Compound	Space group	System	Functional	Remark	Result
Au-Ag-Zn compound Au₃Ag₂Zn₂	C2/m, no. 12	Mg substitutional on Zn, 1/8 substitution	GGA-PBEsol	-	substitution energy -0.78 eV
Ti-Ta-Rh compound Ti₂TaRh₃	P4/mmm, no. 123	-	MACE-MPA-0 (machine-learned potential)	-	shear modulus (Hill average) 59.38 GPa; Young's modulus (Hill average) 162.6 GPa; elastic constant C11 308.1 GPa; elastic constant C12 129.6 GPa; elastic constant C13 173.2 GPa; elastic constant C33 296.9 GPa
indium gallium aluminum phosphide (In₃GaAl₃P₇)	R3m, no. 160	Mg substitutional on In (site 1 of 3), 1/9 substitution	GGA-PBEsol	doubtful: it relaxed to a cell whose proportions differ from the given one's by over 8%	substitution energy 0.11 eV
Pt-Pd-Ni compound PtPd₃Ni₄	I4/mmm, no. 139	(1 0 0) surface, 3.8 Å thick film	EAM (force field)	-	surface energy 1.87 J/m2